compound & symmetry & case & functional & remark & result \\
\hline
Ir & Fm-3m, No. 225 & surface step with line direction [001] on the (110) plane, vicinal (430), 9.5 Å terraces, step height 1 ML, no reconstruction, Ir site with CN = 6 for r_cut = 3.25 Å & DFT (PBEsol) & - & displacement u⊥ from the bulk lattice site (normal to the vicinal plane, positive outwards) -0.17 Å; average change from bulk in the lengths of bonds to neighboring atoms -3.2 %; centroid of the occupied d-projected DOS with respect to EF -2.73 eV \\
TiN & Fm-3m, No. 225 & open-type step running in the [11-2] direction on the (111) facet with nitrogen termination, unreconstructed single-layer step on vicinal (7 11 9), 13.4 Å terraces, second-lowest-energy edge termination (PBEsol, mid-range μ), least-coordinated atom N with CN 2, stoichiometric, averaged over N sites with 3 neighbours within 2.53 Å & DFT (PBEsol) & - & displacement u⊥ from the bulk lattice site (normal to the vicinal plane, positive outwards) -0.20 Å; average change from bulk in the lengths of bonds to neighboring atoms -9.8 % \\
MoP(10-11) surface & P-6m2, No. 187 & WC-type structure, 16.8 Å slab, relaxed in the 1×1 cell, cut between atomic planes 1.75 Å apart, with Mo outermost on one side and P on the other, on the side cut with Mo outermost, for the outermost P atom & r2SCAN meta-GGA & r2SCAN probably overstates the clean faces' magnetism & atomic displacement along the outward surface normal from the bulk-truncated position 0.60 Å; in-plane displacement from the bulk position 1.71 Å; Bader charge -0.70 e; minimum P-Mo distance 2.457 Å; on-site magnetic moment m 0.03 μB \\
TaN(10-10) surface & P-62m, No. 189 & ε-phase structure, 18.0 Å slab, relaxed in the 1×1 cell, cut between atomic planes 1.50 Å apart, with Ta and N outermost on one side and Ta on the other, on the side cut with Ta and N outermost, for the N atom 1.71 Å below the outermost atom & r2SCAN meta-GGA & r2SCAN probably overstates the clean faces' magnetism; may depend on the slab's thickness & atomic displacement along the outward surface normal from the bulk-truncated position 0.05 Å; in-plane displacement from the bulk position 0.05 Å; Bader charge -1.70 e; minimum N-Ta distance 2.028 Å; on-site magnetic moment m 0.01 μB \\
Co & P6₃/mmc, No. 194 & surface step with line direction [0001] on the (10-10) plane, (3-1-20) vicinal slab, no reconstruction, step height 1 layer, terrace width 6.1 Å, short first interlayer spacing on the terrace, second-lowest-energy step-edge termination (PBEsol), minimum coordination number 5 at Co, evaluated at the Co site of coordination number 11 within 2.92 Å & DFT (PBEsol) & - & displacement u⊥ from the bulk lattice site (normal to the vicinal plane, positive outwards) 0.07 Å; average change from bulk in the lengths of bonds to neighboring atoms 0.2 %; centroid of the occupied d-projected DOS with respect to EF -2.20 eV; on-site magnetic moment m 1.67 μB \\
Y & P63/mmc & (10-11) surface, 16.7 Å slab, relaxed in the 1×1 cell, cut between atomic planes 2.32 Å apart, for the Y atom 0.40 Å below the outermost atom & r2SCAN meta-GGA & a lower, probably false magnetic state was set aside & atomic displacement along the outward surface normal from the bulk-truncated position -0.08 Å; in-plane displacement from the bulk position 0.05 Å; minimum Y-Y distance 3.485 Å \\
MoSi₂(0001) surface & P6₂22, No. 180 & C40 phase, 19.7 Å thick slab, relaxed (1×1) surface cell, cleaved across a 2.19 Å interlayer spacing, mixed Mo–Si termination on both faces, Mo atom 2.27 Å below the topmost atom & r2SCAN meta-GGA & treated as a metal, though r2SCAN gives it a small gap & atomic displacement along the outward surface normal from the bulk-truncated position -0.04 Å; in-plane displacement from the bulk position 0.00 Å; Bader charge 0.18 e; minimum Mo-Si distance 2.533 Å \\
Al₃Ta(101) surface & I4/mmm, No. 139 & D022 structure, 17.5 Å slab, relaxed in the 1×1 surface cell, cleaved between planes 0.87 Å apart, Al-terminated on both faces, on one of the two faces, Al atom 0.79 Å below the outermost atom & r2SCAN meta-GGA & r2SCAN probably overstates the clean faces' magnetism & atomic displacement along the outward surface normal from the bulk-truncated position 0.00 Å; in-plane displacement from the bulk position 0.07 Å; Bader charge 0.27 e; minimum Al-Al distance 2.729 Å; on-site magnetic moment m 0.00 μB \\
W & Im-3m & step along [0-11] (that of faces tilted towards (100)) on the (211) surface, unreconstructed, one layer high, from the vicinal (411) surface with terraces 4.6 Å wide, for the W atom with 12 neighbours within 3.28 Å & DFT (PBEsol) & - & displacement u⊥ from the bulk lattice site (normal to the vicinal plane, positive outwards) 0.03 Å; average change from bulk in the lengths of bonds to neighboring atoms -0.7 %; centroid of the occupied d-projected DOS with respect to EF -2.73 eV \\
TiO₂(101) surface & P4₂/mnm, No. 136 & rutile-type structure, 17.4 Å slab, relaxed in the 1×1 cell, cut between atomic planes 0.97 Å apart, with O outermost on both sides, on one of the slab's two faces, for the outermost O atom & r2SCAN meta-GGA & may depend on the slab's thickness & Δz from the ideal bulk site (positive outward, lowest of 2 distinct values) -0.04 Å; surface-normal relaxation from the bulk site, positive outward, greater of 2 distinct values -0.03 Å; minimum of 2 distinct lateral relaxations relative to the bulk site 0.09 Å; in-plane displacement from the bulk position, larger of its 2 distinct values 0.10 Å; Bader charge -1.10 e; minimum O-Ti distance 1.8 Å \\
NiSi₂ & - & open [11-2] step on the (111) surface, C1 (fluorite) structure, no reconstruction, Si-Ni-Si-terminated terraces 9.5 Å wide on vicinal (375), single-height step, third-lowest step-edge energy in PBEsol at mid-point chemical potentials, minimum coordination 4 on Ni, 1 missing Si per step period, mean of the 9-coordinated Si atoms (neighbours within 2.80 Å) & DFT (PBEsol) & - & displacement u⊥ from the bulk lattice site (normal to the vicinal plane, positive outwards) 0.04 Å; average change from bulk in the lengths of bonds to neighboring atoms -0.2 % \\
ZrO2 & P21/c & (010) surface, baddeleyite structure, axes a < b < c, β = 99°, 15.7 Å slab, relaxed in the 1×1 cell, cut between atomic planes 0.08 Å apart, with O outermost on both sides, for the Zr atom 1.05 Å below the outermost atom & r2SCAN meta-GGA & may depend on the slab's thickness; the slab may have begun to change phase, so it may depend on the thickness & Δz from the ideal bulk site (positive outward, lowest of 2 distinct values) -0.39 Å; surface-normal relaxation from the bulk site, positive outward, greater of 2 distinct values 0.05 Å; minimum of 2 distinct lateral relaxations relative to the bulk site 0.17 Å; in-plane displacement from the bulk position, larger of its 2 distinct values 0.35 Å; Bader charge (lower of 2 distinct values) 2.62 e; q_Bader (higher of 2 distinct values) 2.64 e \\
NbLiO₃(10-10) surface & R3c, No. 161 & LiNbO3-type structure, 13.3 Å slab, relaxed in the 1×1 cell, cut between atomic planes 1.13 Å apart, with O outermost on both sides, on one of the slab's two faces, for the Nb atom 1.28 Å below the outermost atom & r2SCAN meta-GGA & a lower magnetic state may have been missed; a lower structure may be missing; may depend on the slab's thickness & atomic displacement along the outward surface normal from the bulk-truncated position -0.33 Å; in-plane displacement from the bulk position 0.22 Å; Bader charge 2.64 e; minimum Nb-O distance 1.763 Å \\